DFT results

rev-vdW-DF2 gives KNa2BN2 (I4/mmm) an energy of formation of -0.62 eV/atom.

HSE06 gives Cu2MgSiSeSTe2 (Cm) an energy of formation of -0.56 eV/atom.

PET-OMat-S (machine-learned potential) gives hexagonal Zn₃CuY₃Si₂ (P-62m, No. 189) an energy of formation of -0.59 eV/atom.

MACE-MPA-0 (machine-learned potential) gives orthorhombic GaIn₃PSb₃ (Amm2, No. 38) an energy of formation of -0.10 eV/atom.

r²SCAN+rVV10 predicts that Sc2MoZn (P4/mmm) has an energy of formation of -0.04 eV/atom.

r2SCAN predicts that monoclinic Cd₂Mg₂Te₃S (Pm, No. 6) has an energy of formation of -0.83 eV/atom.

HSE06 gives Mg2TiZn6 (P6/mmm) an energy of formation of -0.10 eV/atom.

LDA gives monoclinic In₂SSe₂ (Cm, No. 8) an energy of formation of -0.56 eV/atom.